* Zn2Sn3O8 (C2/m): r²SCAN strongest infrared line 423 cm-1, strongest infrared line's intensity 1385 km/mol, total infrared intensity 7834 km/mol, highest polar longitudinal frequency 690 cm-1
* rhombohedral Cr2Se3: r²SCAN mean on site force constant (Cr) 150 N/m, mean on site force constant (Se) 123 N/m